Au2KPSe4 in #23 / BEEF-vdW / transverse sound velocity vt of the polycrystalline aggregate: 0.939 km/s / elastic-constant Debye temperature TD: 100.9 K
Ni3Pd2CoAs3 in #38 / PET-OMat-S (machine-learned potential) / transverse sound velocity vt of the polycrystalline aggregate: 1.991 km/s / elastic-constant Debye temperature TD: 281.8 K
TaNbAs2O10 in Amm2 / PBEsol / transverse sound velocity vt of the polycrystalline aggregate: 2.573 km/s / elastic-constant Debye temperature TD: 351.3 K
Al6RhNi3Nb2 in #107 / PET-OMat-S (machine-learned potential) / transverse sound velocity vt of the polycrystalline aggregate: 3.470 km/s / elastic-constant Debye temperature TD: 479.5 K
BiAu2K3CsSb in #6 / PBEsol / transverse sound velocity vt of the polycrystalline aggregate: 1.104 km/s / elastic-constant Debye temperature TD: 111.9 K
K2HSI in P21/m / PBEsol / transverse sound velocity vt of the polycrystalline aggregate: 1.466 km/s / elastic-constant Debye temperature TD: 156.4 K
ordered ZrSi1.75Ge0.25 in #8 / PET-MAD-S 1.6 (machine-learned potential) / transverse sound velocity vt of the polycrystalline aggregate: 4.131 km/s / elastic-constant Debye temperature TD: 528.0 K
NaAsS2 in #15 / PBEsol / transverse sound velocity vt of the polycrystalline aggregate: 2.228 km/s / elastic-constant Debye temperature TD: 264.0 K
PbCdSe2 in #12 / PET-OMAD-S (machine-learned potential) / transverse sound velocity vt of the polycrystalline aggregate: 1.733 km/s / elastic-constant Debye temperature TD: 196.8 K
Li2CdSiSe2Te2 in Fmm2 / LDA / transverse sound velocity vt of the polycrystalline aggregate: 1.709 km/s / elastic-constant Debye temperature TD: 194.5 K
LiCsTeBr5Cl in #1 / PBEsol / transverse sound velocity vt of the polycrystalline aggregate: 1.124 km/s / elastic-constant Debye temperature TD: 112.7 K
ordered Mg0.5Cd0.25Zn0.25Te0.25Se0.75 in #25 / PBEsol / transverse sound velocity vt of the polycrystalline aggregate: 1.912 km/s / elastic-constant Debye temperature TD: 212.8 K